First-principles data

Compound, Space group, System, Method, ion-clamped dielectric constant within the independent-particle approximation (IPA)
ordered Sr0.5Ca0.5F2, "R-3m, rhombohedral", "gap: HSE06, wavelength: 589, thickness: 500", r²SCAN with independent particles and HSE06's gap, 2.14
Y2CdSeS3, "R-3m, rhombohedral", "gap: HSE06, wavelength: 589, thickness: 500", r²SCAN+D4 with independent particles and HSE06's gap, 5.63